Simulation summary

Compound & Symmetry & Case & Functional & Remark & Result \\
\hline
Ta$_{4}$CN$_{3}$ & P2/m & - & BLYP & - & volume 11.3 Å³ per atom \\
MgK$_{2}$ZnH$_{2}$F$_{4}$ & I4/mmm & - & r2SCAN+D4 & - & static permittivity 9.1 \\
Ca$_{2}$La$_{4}$CoNi$_{3}$ & Cm & -1% biaxial strain parallel to (001) & HSE & - & theoretical band gap 0.00 eV \\
La2Pd2GeAs & P-6m2 & at 1 GPa & GGA-PBEsol & - & volume 21.8 Å³ per atom \\
Fe$_{2}$Ta$_{2}$Te$_{5}$Se & Pm & - & r2SCAN+D3(BJ) & - & density of states within about 0.4 eV of the Fermi level 0.492 states/eV per atom; spin polarisation near the Fermi level -42.08 %; highest zone-centre vibration of the computed cell 264.8 cm⁻¹; largest spin moment on one atom 2.746 μB; energy of mixing from FeTaTe3 and FeTaSe3 in the P21/m structure 7.497 meV/atom \\
Ca2ZrPbO6 & R3 & - & SevenNet-0 (machine-learned potential) & - & volume 14.2 Å³ per atom \\
CsRb$_{2}$MgBr$_{5}$ & Immm & +1.5% biaxial strain parallel to (100), zero out-of-plane strain & r²SCAN & - & lowest optical phonon at the zone centre (negative if imaginary) 35.93 cm⁻¹; mean electronic relative permittivity 2.612; long-wavelength refractive index (mean over directions) 1.616 \\
In3AlSb2As2 & R3m & +1.2% biaxial strain in the (0001) plane & HSE & - & theoretical band gap 0.00 eV \\
GaAl$_{6}$BN$_{8}$ & P$\bar{4}$m2 & +2% biaxial strain parallel to (001) & TM & - & energy relative to the unstrained cell 6.896 meV/atom; mean in-plane stress, positive in tension 5.502 GPa \\
Y$_{2}$CuAgSn & Pm & - & SevenNet-0 (machine-learned potential) & - & volume 22.7 Å³ per atom \\
TlPF$_{6}$ & R$\bar{3}$m & - & optB88-vdW & - & theoretical smallest direct gap 5.967 eV \\
Sn$_{2}$CGe & R3m & - & mBEEF & doubtful: it includes the strain energy of another functional's geometry & energy of formation 0.66 eV per atom \\
Mg2CoZn2Cd & C2/m & - & PET-OMat-S (machine-learned potential) & - & lowest optical phonon at the zone centre (negative if imaginary) 40.61 cm⁻¹ \\
MgZnSn$_{2}$O$_{6}$ & Imm2 & - & LDA & doubtful: it includes the strain energy of another functional's geometry & energy of mixing from ZnSnO3 and MgSnO3 in the Amm2 structure 1.273 meV/atom \\
CuAg$_{3}$ & P$\bar{6}$m2 & - & MS-PBEl & - & energy of formation 0.08 eV per atom \\
BaMgCu2 & R3m & - & WC & - & energy of formation 0.00 eV per atom \\
MgCdZn$_{5}$Te$_{7}$ & R3m & - & GGA-PBEsol & - & energy of formation -0.44 eV per atom \\
ZrNbAl$_{6}$ & C2/m & - & r²SCAN & - & theoretical band gap 0.00 eV \\
CdZn3S3Te & P3m1 & +0.75% uniaxial strain along [1-100] & Stillinger-Weber (force field) & - & lowest optical phonon at the zone centre (negative if imaginary) 57.05 cm⁻¹ \\
MgLaPd$_{2}$Ge$_{2}$ & P$\bar{3}$m1 & - & SevenNet-l3i5 (machine-learned potential) & - & bulk modulus 89 GPa \\
Hf$_{2}$HgI$_{2}$Br$_{2}$ & C2/m & - & HSE & doubtful: it relaxed to a cell whose proportions differ from the given one's by over 8% & volume 35.8 Å³ per atom \\
TaZnGaAl & I$\bar{4}$m2 & - & HSE & - & theoretical band gap 0.00 eV \\
Be$_{3}$ZnSe$_{4}$ & P$\bar{4}$3m & pressure: 10 GPa & LDA & - & theoretical band gap 2.37 eV \\
TiZnIn2 & P4/mmm & - & r²SCAN & - & energy of formation -0.17 eV per atom \\
Ga$_{4}$Al$_{3}$NSb$_{6}$ & R3m & - & HSE & - & volume 26.4 Å³ per atom \\
Mn3CdN & Pm-3m & - & PBEsol+DMFT & not the ground state & largest lasting moment of a d shell in the paramagnet 3.274 μB; largest instantaneous moment of a d shell 3.482 μB \\
YScO$_{2}$S & P4mm & - & HSE06+BSE & - & binding energy of the lowest direct exciton 0.437 eV; refractive index at 589 nm with excitons 2.247 \\
CsBi$_{2}$F$_{7}$ & Cmmm & under uniaxial strain of -0.75% in the [001] direction & HSE06+BSE & - & binding energy of the lowest direct exciton 0.979 eV; energy of the lowest bright exciton 3.943 eV; refractive index at 589 nm with excitons 1.889 \\
Ag$_{2}$Pb$_{2}$S$_{3}$ & C2/m & - & GGA-PBEsol & doubtful: the gap is so narrow that the bands may be inverted & hole mass (harmonic mean over directions) 0.438 m_e \\
GaAl$_{4}$N$_{2}$As$_{3}$ & R3m & +1.5% biaxial strain parallel to (0001) & PET-MAD-S 1.6 (machine-learned potential) & - & volume 17.8 Å³ per atom \\
Ta$_{4}$AsP$_{7}$ & P1 & - & GAM & - & energy of mixing from TaP2 and TaAs2 in the C2/m structure 5.997 meV/atom \\
In$_{5}$NP$_{2}$As$_{2}$ & R3m & -2.4% biaxial strain parallel to (0001) & GGA-PBEsol & without LO-TO splitting & top optical phonon 502 cm⁻¹ \\